First-principles data

Ca₄SnTe₅ (space group C2/m, no. 12); r2SCAN+rVV10; shear modulus G: 26 GPa; Young's modulus (Y): 66 GPa